R-3m Bi (0001) on Cmc2₁ BaMgF₄ (010) was studied in r²SCAN+rVV10 (remark: this method failed a lab check: work of separation), where its W_sep equals 0.255 J m⁻².